Simulation summary

compound	space group	theory	mean Bader basin volume (Y) [Å³]	mean Bader basin volume (Co) [Å³]	mean Bader basin volume (Al) [Å³]
Y6Co2Al	Immm	r2SCAN	20.8	26.9	42.3